VCl4···H2O2 precursor complex on the gas-phase protolysis pathway to V(OOH)Cl3 + HCl, spin multiplicity 2 | r2SCAN-D4//ωB97X-D3(BJ) (remark: not checked against measurements) | ΔH(298 K) relative to separated reactants: -37.7 kJ mol⁻¹
reactant complex of the gas-phase protolysis Mo(N(CH3)2)4 + CH3CH(CH3)OH → Mo(CH3CH(CH3)O)(N(CH3)2)3 + HN(CH3)2, multiplicity: singlet | ωB97M-V//ωB97X-D3(BJ) (remark: not checked against measurements) | ΔH(298 K) relative to separated reactants: -27.1 kJ mol⁻¹
MoBr4·(CH3)2NNH2 adduct preceding gas-phase protolysis to Mo(CH3N(CH3)NH)Br3 and HBr, S = 1 | ωB97M-V//ωB97X-D3(BJ) (remark: not checked against measurements) | ΔH(298 K) relative to separated reactants: -107.7 kJ mol⁻¹
the product complex of the gas-phase ligand exchange NbF5 + Ga(CH3)3 → Nb(CH3)F4 + Ga(CH3)2F, singlet | PW6B95-D3(BJ)//ωB97X-D3(BJ) (remark: not checked against measurements) | ΔH(298 K) relative to separated reactants: -91.9 kJ mol⁻¹
intermediate of the gas-phase ligand exchange Al(C2H5)2(CH3) + Al(CH3)3 → Al(C2H5)(CH3)2 + Al(C2H5)(CH3)2, in the singlet state, with the new bonds and those yet to be cleaved | ωB97M-V//ωB97X-D3(BJ) (remark: not checked against measurements) | ΔH(298 K) relative to separated reactants: -88.8 kJ mol⁻¹
the product complex of the gas-phase protolysis NbCp(CO)4 + N2H4 → Nb(NH2NH)(CO)4 + CpH, singlet | PBE0-D3(BJ)//ωB97X-D3(BJ) (remark: not checked against measurements) | ΔH(298 K) relative to separated reactants: 119.1 kJ mol⁻¹
reactant complex of the gas-phase abstraction Ir(acac)(cod) + CH3 → Ir(cyclo[CH2CH2CHCHCH2CHCHCH])(acac) + CH4, doublet; acac: acetylacetonate, cod: 1,5-cyclooctadiene | ωB97M-V//ωB97X-D3(BJ) (remark: not checked against measurements) | ΔH(298 K) relative to separated reactants: -75.9 kJ mol⁻¹
product adduct in the gas-phase ligand-exchange reaction of In(CH3)Cl2 with Al(CH3)3 to give In(CH3)2Cl and Al(CH3)2Cl, multiplicity: singlet | ωB97M-V//ωB97X-D3(BJ) (remark: not checked against measurements) | ΔH(298 K) relative to separated reactants: -177.6 kJ mol⁻¹
reactant complex (RC) for the ligand-exchange reaction SiH3I + AlH3 → SiH4 + AlH2I in the gas phase, multiplicity: singlet | ωB97M-V//ωB97X-D3(BJ) (remark: not checked against measurements) | ΔH(298 K) relative to separated reactants: -32.7 kJ mol⁻¹
reactant complex of the gas-phase oxidative addition Ir(hfac)(CO) + CH3OH → IrH(CH3O)(hfac)(CO), singlet; hfac: hexafluoroacetylacetonate | r2SCAN-D4//ωB97X-D3(BJ) (remark: not checked against measurements) | ΔH(298 K) relative to separated reactants: -157.7 kJ mol⁻¹
prereaction complex for the ligand exchange RhF6(g) + SiH3N(CH3)2(g) → Rh(N(CH3)2)F5(g) + SiH3F(g), 2S + 1 = 4 | PBE0-D3(BJ)//ωB97X-D3(BJ) (remark: not checked against measurements) | ΔH(298 K) relative to separated reactants: -229.4 kJ mol⁻¹
the product complex of the gas-phase abstraction Co(acac)2 + NH2 → Co(CH3C(O)CHC(CH2)O)(acac) + NH3, quintet; acac: acetylacetonate | PW6B95-D3(BJ)//ωB97X-D3(BJ) (remark: not checked against measurements) | ΔH(298 K) relative to separated reactants: -91.8 kJ mol⁻¹